Calculated properties

According to DFT-HSE06, near-interfacial V_O defect containing 2 added H atoms, a-HfO$_{2}$ on a-SiO$_{2}$ (1.2 Å into the a-HfO$_{2}$ from interface 1) (remark: one site in one model; this method missed its lab check) has an isotropic Hf-177 hyperfine coupling of the atom with the most spin (charge state +1) of 196.1 MHz.